Simulation summary

At the GGA-PBE level, PdAu7 (Cmmm) (-3% uniaxial strain along [100], other dimensions held) shows a density of states within about 0.2 eV of the Fermi energy of 0.315 states/eV per atom.

According to AM05, TiCuAg2 (No. 123) (at 16 GPa) has a density of states within about 0.2 eV of the Fermi energy of 1.360 states/eV per atom, a spin polarization near the Fermi level of 39.53 % and a highest spin moment of any atom of 1.073 μB.

At the GGA-PBE level, a sheet of W2VS3Se3 shows a density of states within about 0.2 eV of the Fermi energy of 0.325 states/eV per atom, a spin polarization near the Fermi level of -0.34 % and a highest spin moment of any atom of 0.531 μB.

At the DFT-LDA level, palladium(II) selenide (PdSe) (No. 194) shows a density of states within about 0.2 eV of the Fermi energy of 0.460 states/eV per atom.